Calculated properties

* Ru(0001) with a quarter monolayer of atomic oxygen adsorbed at hcp hollows in a (2×2) arrangement, surface Ru atom (bonded to 2 H, O and 9 Ru; 1.1 Å below the adsorbate-free surface's top heavy atom) beside reacted AsH3 (split into As (on Ru) and 3 × H (on Ru)), adsorbed at a surface density of 0.99 × 10¹⁴ per cm²: RPBE ΔSCF on r²SCAN+rVV10 geometries (remark: its lab check passed, but had no case like this; other products may be lower) Ru 3d5/2 core-level binding energy (CLBE, Fermi-level reference, aligned to one measured peak) 280.00 eV, Ru 3d5/2 core-level shift with respect to the substrate line 0.00 eV
* bare RuAl(110), surface Ru atom (bonded to H, 6 Al and 4 Ru; 0.1 Å above the adsorbate-free surface's top heavy atom; one of 2 alike) beside intact adsorbed SiMe3(NHSiMe3), coverage 1.00 per nm²: PBEsol ΔSCF on r²SCAN+rVV10 geometries (remark: its lab check passed, but had no case like this; its calibration, in a metal, may not carry over; at best metastable, as a reacted form is lower) Ru 3d5/2 core-level binding energy (CLBE, Fermi-level reference, aligned to one measured peak) 278.64 eV